Simulation summary

Compound, Space group, Case, Method, Lattice thermal conductivity along c at 100 K by the Boltzmann equation in r2SCAN [W/(m K)]
Mg3WO6, "R-3, No. 148", temperature: 100, DFT (r2SCAN), 15.63